DFT results

r2SCAN+rVV10 run on Si(111) with every top Si atom bearing a single H, etch step H(g) → H (on the site's own Si), with the surface's Si-Si (the named bond) parted, which frees SiH2(OH)2 (the first reaction of H• near the Si-Si back bond of (*Si)SiH(OH)2), in-plane supercell area: 1.15 nm2 (remark: its electronic state is in doubt) finished: ZPE correction to the reaction energy (separated reactants → product) = 0.21 eV